amorphous InGaZnO4 of low density (4.75 g/cm³), In atom (bonded to 5 O at 2.08 to 2.13 Å), defect-free, quenched sample 7
functional: HSE06 on r²SCAN geometries
remark: such values missed their lab check, which had only other elements; a learned potential made the glass
¹¹⁵In quadrupolar coupling constant C_Q: 140 MHz